Task: estimate the r2SCAN result for Ba2AgSi3 (Fmmm).
Answer: 5p-projected electron count per Ba site in the occupied bands 6.0, Ba 5p-band center vs. E_F (occupied states) -13.83 eV, 4d-projected electron count per Ag site in the occupied bands 9.8, Ag 4d-band center vs. E_F (occupied states) -5.39 eV, 3p-projected electron count per Si site in the occupied bands 3.5 and Si 3p-band center vs. E_F (occupied states) -2.75 eV

Q: What does r2SCAN give for HfCoPdZn (F-43m)?
A: The D(E_F) is 0.33 per eV per atom.

Q: What does r2SCAN give for V4GaC3 (P63/mmc)?
A: The K_0 is 237 GPa.

Task: estimate the r2SCAN+rVV10 result for orthorhombic ordered Cs0.6Li0.4I (Imm2, No. 44).
Answer: effective mass of electrons 0.46 m_0